- ordered Sr0.5Ca0.5TiO3 in Fm-3m: DFT (r2SCAN) (remark: doubtful: the cell and its end members may not have kept one structure) mixing enthalpy with respect to Pm-3m SrTiO3 and Pm-3m CaTiO3 2.747 meV atom⁻¹